Calculated properties

We ran detailed balance with unit sticking on r²SCAN+rVV10//rev-vdW-DF2 on HCOOH_ads on tungsten (110) (remark: the same calculation in rev-vdW-DF2 missed its lab check on binding energies) and found that its log10 of the desorption rate constant in s⁻¹ (200 °C) is -4.1, its log10 of the desorption rate constant in s⁻¹ (300 °C) is -0.3 and its log10 of the desorption rate constant in s⁻¹ (400 °C) is 2.4.
When Ir(acac)2* + H* → Ir(acac)* + Hacac* on Ir(111) (Hacac: acetylacetone (enol), acac: acetylacetonate) is calculated with harmonic transition-state theory on optB88-vdW//rev-vdW-DF2 (remark: the same calculation in rev-vdW-DF2 missed its lab check on barriers; the saddle is only one stage's, and another may be higher; the barrier may be too low, as DFT didn't follow the whole path; DFT didn't follow the whole path), the log10 of the forward rate constant in s⁻¹ (200 °C, per site at unit coverages) is 1.1, the log10 of the forward rate constant in s⁻¹ (300 °C, per site at unit coverages) is 3.2, the log10 of the forward rate constant in s⁻¹ (400 °C, per site at unit coverages) is 4.6 and the log10 of the backward rate constant in s⁻¹ (300 °C, per site at unit coverages) is 4.9.
We ran PBEsol on HSE06 geometries on B on Al's site in wurtzite AlN (P63mc) (charge +1, spin 1/2, about Cs symmetry, nucleus: N with 4 Al at 1.88 to 1.91 Å, 2.91 Å from the atom with the most spin, mean of 2 alike) and found that its isotropic ¹⁴N hyperfine coupling a is 2.19 MHz, its axial ¹⁴N hyperfine coupling b (A∥ = a + 2b) is 2.92 MHz, its quadrupole coupling eQVzz/h of ¹⁴N is 0.21 MHz and its net spin on the atom (in its Voronoi cell) is 0.055 electrons.
We ran B2GP-PLYP-D3(BJ)//ωB97X-D3(BJ) on the gas-phase dissociation ZrCl2(NMe2) → ZrCl(NMe2) + Cl (remark: not checked against measurements; a ground state's spin is unsure) and found that its bond dissociation energy at 0 K is 5.49 eV.
We ran ωB97M-V//ωB97X-D3(BJ) on gaseous WF(NH2) (name: amidofluorotungsten) (remark: a ground state's spin is unsure) and found that its ground-state spin multiplicity is 3.
When the reaction O-H* + RuO4 → O-RuO3(OH)* on OH-terminated wurtzite ZnO(0001) with a bridging hydroxyl density of 5.6 nm⁻² (surface cell area 1.08 nm²) is calculated with HSE06-D3(BJ)//r²SCAN+rVV10 (remark: r2SCAN+rVV10 missed its lab check on barriers; a higher saddle may lie on the way; includes a rearrangement of the surface; its electronic state is in doubt; the path was followed in a higher electronic state; the polar slab has an unscreened field), the activation barrier (from the adsorbed state) is 0.51 eV.
When gold atom replacing platinum in a free-standing 1T-PtSe2 monolayer is calculated with hybrid DFT (HSE06), the most stable charge with Fermi level in mid gap is 0.00 e, the highest stable charge is 1 e and the lowest stable charge is -1 e.
When a Mn_Ga center in gallium mononitride (GaN) (spin magnetic moments of 4 and 5 μB in charge states 0 and -1, respectively) is calculated with DD-r²SCAN (remark: such values missed their lab check), the emission width at 0 K (electron capture at charge 0) is 0.52 eV and the emission width at 0 K (hole capture at charge -1) is 0.44 eV.